Sr3CdO4 in R-3c by r²SCAN → net magnetization 0.00 Bohr magnetons per atom
Y3AlO6 in #36 by r²SCAN → net magnetization 0.00 Bohr magnetons per atom
LiB6C in #38 by r²SCAN → net magnetization 0.00 Bohr magnetons per atom
Ho2HgPb3 in #38 by r²SCAN (remark: 4f moments left out) → net magnetization 0.00 Bohr magnetons per atom
NiAlO3 in #2 by r²SCAN → net magnetization 0.00 Bohr magnetons per atom
anti-CdCl2-type yttrium hypocarbide by r2SCAN+D4 → net magnetization 0.10 Bohr magnetons per atom
ordered Ta0.5Nb0.5CuAl in #38 by r²SCAN → net magnetization 0.00 Bohr magnetons per atom
ordered SnTe0.25S0.75 in #2 by r2SCAN+rVV10 → net magnetization 0.00 Bohr magnetons per atom
Ti3CO2 in #70 by r²SCAN → net magnetization 0.00 Bohr magnetons per atom
double perovskite NiMnIn2O6 by HSE → net magnetization 0.50 Bohr magnetons per atom
Ba2PdSn6 in #38 by r²SCAN → net magnetization 0.00 Bohr magnetons per atom
B2CS in #122 by r2SCAN+rVV10 → net magnetization 0.00 Bohr magnetons per atom